Q: What does HSE06 on r2SCAN geometries give for an O atom (bonded to 3 Ga and 1 Zn; to 2 Ga and 1 Zn without the defect; 3.66 Å from the defect) at interstitial H (charge -1; as a hydroxyl; nearest metals Zn at 2.3 Å, In at 2.5 Å, In at 2.6 Å, In at 2.7 Å and In at 2.9 Å) in a-InGaZnO4 model prepared by cooling at 270 K/ps (remark: such values missed their lab check; a learned potential made the glass; metals trap two of the electrons, and in HSE06 such forms are almost never as stable as charge +1)?
A: The nuclear quadrupole coupling constant C_Q of ¹⁷O is 2.72 MHz.